DFT results

formula, space group, method, result
CsLuTe2, R-3m, PBEsol, elastic constant C13 19.77 GPa; elastic constant C33 60.36 GPa; elastic constant C44 21.25 GPa; Poisson's ratio (Hill average) 0.250; longitudinal speed of sound in a polycrystal 2.932 km/s; transverse speed of sound in a polycrystal 1.692 km/s
MgCrF₆ (magnesium chromium fluoride), P312, PBEsol, elastic constant C13 40.08 GPa; elastic constant C33 128.4 GPa; elastic constant C44 49.71 GPa; largest spin moment on one atom 1.712 μB; Poisson's ratio (Hill average) 0.240; longitudinal speed of sound in a polycrystal 5.591 km/s
GaAlSeS, P3m1, rVV10, elastic constant C13 13.55 GPa; elastic constant C33 34.81 GPa; elastic constant C44 8.57 GPa; Poisson's ratio (Hill average) 0.271
Pt-Au-Ag compound PtAuAg₂, R3̄m, PBEsol, elastic constant C13 117.2 GPa; elastic constant C33 243.8 GPa; elastic constant C44 29.42 GPa; Poisson's ratio (Hill average) 0.374; longitudinal speed of sound in a polycrystal 3.871 km/s; transverse speed of sound in a polycrystal 1.735 km/s
Mo-Pt-Ni compound MoPtNi₂, I4̄m2, PBEsol, elastic constant C13 223.2 GPa; elastic constant C33 400.4 GPa; elastic constant C44 147.6 GPa; Poisson's ratio (Hill average) 0.326; longitudinal speed of sound in a polycrystal 5.606 km/s; transverse speed of sound in a polycrystal 2.849 km/s
ScInW₂O₈ (scandium indium tungsten oxide), P3̄m1, CAM-B3LYP+SOC, elastic constant C13 12.33 GPa; elastic constant C33 24.39 GPa; elastic constant C44 11.71 GPa; Poisson's ratio (Hill average) 0.264
Cu2ZnCl4, I-42m, PBEsol, elastic constant C13 21.63 GPa; elastic constant C33 35.27 GPa; elastic constant C44 15.67 GPa; Poisson's ratio (Hill average) 0.318; longitudinal speed of sound in a polycrystal 3.167 km/s; transverse speed of sound in a polycrystal 1.637 km/s
Ru-Co compound Ru₇Co₃, P6̄m2, PBEsol, elastic constant C13 168.3 GPa; elastic constant C33 576.6 GPa; elastic constant C44 148.4 GPa; largest spin moment on one atom 1.186 μB; Poisson's ratio (Hill average) 0.265